Simulation summary

compound; space group; case; method; remark; result; lab value
ZrTi3O8; Cmmm; +3% shear strain between [100] and [010]; GFN1-xTB (tight binding); doubtful; me* 1.61 m_0; -
NaLuS2 (sodium lutetium sulfide); R-3m; shear strain of +3.6% between the [1-100] and [11-20] directions; PBE; doubtful; me* 0.52 m_0; -
GdYNi2P8; I4/mmm; -; PBE+U; -; mean atomic volume 18.6 Å³/atom; -
CoNi2Cu; P3m1; -; r2SCAN; doubtful: it includes the strain energy of another functional's geometry; formation energy 0.05 eV/atom; -
GeSi2; Imm2; +1.6% isotropic strain within the (001) plane; PBEsol; without LO-TO splitting; maximum zone-center phonon frequency (no LO-TO splitting) 469 1/cm; -
ordered W0.5Mo0.5Ru3; P-6m2; -; PET-OMAD-S (machine-learned potential); -; "Voigt–Reuss–Hill shear modulus 141.6 GPa; Young's modulus (Voigt–Reuss–Hill average) 367.8 GPa; second-order elastic constant C11 491.3 GPa; second-order elastic constant C12 222.3 GPa; second-order elastic constant C13 184.7 GPa; second-order elastic constant C33 571.9 GPa"; -
Al6P3As2Sb; C2; shear strain of +3.6% between the [010] and [001] directions; MACE-MPA-0 (machine-learned potential); -; "E_strain 4.781 meV/atom; shear stress 1.861 GPa"; -
CuIn3; Immm; -; LDA; -; density of states within about 0.2 eV of the Fermi energy 0.379 states/eV per atom; -
TiCr2NbO8; Cmmm; same cell size and shape as TiRu2NbO8; HSEsol; -; theoretical band gap 0.00 eV; -
CaZnO2; P3m1; +2% isotropic strain within the (0001) plane; PBEsol; -; mean atomic volume 11.8 Å³/atom; -
ordered Si0.5Ge0.5; Imm2; +1% isotropic strain within the (010) plane; Tersoff (force field); -; "E_strain 2.490 meV/atom; average in-plane stress (tensile positive) 1.845 GPa"; -
TiW3; Ama2; -; r2SCAN; -; formation energy 0.07 eV/atom; -
PbSnO2; P4mm; ε_[001] = -1%, uniaxial; PBE+D3; -; mean atomic volume 19.6 Å³/atom; -
Mg3AsH3; Pm-3m; -; PBEsol; -; second-order elastic constant C44 29.53 GPa; -
Ta3VS10; P4mm; under an applied pressure of 2 GPa; vdW-DF-cx; doubtful; maximum atom-resolved spin moment 0.412 μ_B; -
hafnium nickel tin half-Heusler; -; -; PBEsol; -; formation energy -0.70 eV/atom; -
BaBiSe2Br; I4mm; -; PBEsol; -; mean atomic volume 34.6 Å³/atom; -
YInAlN3; Imm2; -; PET-OMat-S (machine-learned potential); without LO-TO splitting; maximum zone-center phonon frequency (no LO-TO splitting) 574 1/cm; -
TiIrPd2Si4; Pm; +2% biaxial strain in the (001) plane; r2SCAN; -; theoretical band gap 0.00 eV; -
CuInBr2I2; P2/m; -; MACE-MPA-0+D3(BJ) (machine-learned potential); -; formation energy -0.74 eV/atom; -
PtNiCu2; R-3m; -; EAM (force field); -; mean atomic volume 12.1 Å³/atom; -
Cd4TeSeS2; Cm; -; revPBE; -; formation energy -0.57 eV/atom; -
zinc-blende GaN; F-43m; at 3 GPa; MS2; -; hole conductivity effective mass (directional harmonic mean) 0.321 m_0; GaN (wurtzite, P63mc) at ambient pressure: hole mass = 0.8 m_e (approximate)
Ga4NPAs2; Amm2; Imm2 order with 50% unlike pairs; PET-OMat-S (machine-learned potential); -; mean atomic volume 19.7 Å³/atom; -